Simulation summary

two-atom system of uncharged Al and Mn in free space, lowest electronic state found, relative to the separated-atom limit by scalar-relativistic LDA (remark: not checked against measurements) → pair interaction energy at an interatomic distance of 0.15 Å 11062.9 eV, pair interaction energy at an interatomic distance of 0.2 Å 6311.6 eV, pair interaction energy at an interatomic distance of 0.25 Å 4002.2 eV, pair interaction energy at an interatomic distance of 0.3 Å 2692.7 eV, pair interaction energy at an interatomic distance of 0.35 Å 1817.0 eV, pair interaction energy at an interatomic distance of 0.4 Å 1260.4 eV
an isolated pair of neutral Br and In atoms, lowest electronic state found, relative to the separate atoms by scalar-relativistic PBE0 (remark: not checked against measurements) → pair interaction energy at an interatomic distance of 1.3 Å 53.07 eV, pair interaction energy at an interatomic distance of 1.4 Å 34.55 eV, pair interaction energy at an interatomic distance of 1.5 Å 22.00 eV, pair interaction energy at an interatomic distance of 1.6 Å 13.39 eV, pair interaction energy at an interatomic distance of 1.8 Å 3.387 eV, pair interaction energy at an interatomic distance of 2 Å -1.256 eV
two-atom system of uncharged Nb and Rh in free space, lowest electronic state found, relative to the separated-atom limit by scalar-relativistic LDA (remark: not checked against measurements) → pair interaction energy at an interatomic distance of 0.3 Å 10873.6 eV, pair interaction energy at an interatomic distance of 0.35 Å 7432.3 eV, pair interaction energy at an interatomic distance of 0.4 Å 5211.1 eV, pair interaction energy at an interatomic distance of 0.45 Å 3660.2 eV, pair interaction energy at an interatomic distance of 0.5 Å 2653.5 eV, pair interaction energy at an interatomic distance of 0.6 Å 1503.5 eV
two-atom system of uncharged He and Ca in free space, lowest electronic state found, relative to the separated-atom limit by scalar-relativistic LDA (remark: not checked against measurements) → pair interaction energy at an interatomic distance of 0.6 Å 80.40 eV, pair interaction energy at an interatomic distance of 0.7 Å 52.10 eV, pair interaction energy at an interatomic distance of 0.8 Å 35.53 eV, pair interaction energy at an interatomic distance of 0.9 Å 24.73 eV, pair interaction energy at an interatomic distance of 1 Å 17.21 eV, pair interaction energy at an interatomic distance of 1.1 Å 11.86 eV
two-atom system of uncharged Ga and Hf in free space, lowest electronic state found, relative to the separated-atom limit by scalar-relativistic LDA (remark: not checked against measurements; lacks spin-orbit coupling, which matters here) → pair interaction energy at an interatomic distance of 1 Å 163.9 eV, pair interaction energy at an interatomic distance of 1.1 Å 103.1 eV, pair interaction energy at an interatomic distance of 1.2 Å 65.42 eV, pair interaction energy at an interatomic distance of 1.3 Å 41.56 eV, pair interaction energy at an interatomic distance of 1.4 Å 26.38 eV, pair interaction energy at an interatomic distance of 1.5 Å 16.60 eV
two-atom system of uncharged Ca and Cr in free space, lowest electronic state found, relative to the separated-atom limit by scalar-relativistic PBE0 (remark: not checked against measurements) → pair interaction energy at an interatomic distance of 1.1 Å 45.67 eV, pair interaction energy at an interatomic distance of 1.2 Å 29.76 eV, pair interaction energy at an interatomic distance of 1.3 Å 19.45 eV, pair interaction energy at an interatomic distance of 1.4 Å 12.84 eV, pair interaction energy at an interatomic distance of 1.5 Å 8.740 eV, pair interaction energy at an interatomic distance of 1.6 Å 6.183 eV
two-atom system of uncharged In and Hg in free space, lowest electronic state found, relative to the separated-atom limit by scalar-relativistic PBE0 (remark: not checked against measurements) → pair interaction energy at an interatomic distance of 1.5 Å 40.38 eV, pair interaction energy at an interatomic distance of 1.6 Å 26.48 eV, pair interaction energy at an interatomic distance of 1.8 Å 11.32 eV, pair interaction energy at an interatomic distance of 2 Å 4.696 eV, pair interaction energy at an interatomic distance of 2.2 Å 1.785 eV, pair interaction energy at an interatomic distance of 2.4 Å 0.522 eV
two-atom system of uncharged Pd and Te in free space, lowest electronic state found, relative to the separated-atom limit by scalar-relativistic LDA (remark: not checked against measurements) → pair interaction energy at an interatomic distance of 0.8 Å 655.2 eV, pair interaction energy at an interatomic distance of 0.9 Å 411.2 eV, pair interaction energy at an interatomic distance of 1 Å 263.9 eV, pair interaction energy at an interatomic distance of 1.1 Å 169.2 eV, pair interaction energy at an interatomic distance of 1.2 Å 107.3 eV, pair interaction energy at an interatomic distance of 1.3 Å 67.52 eV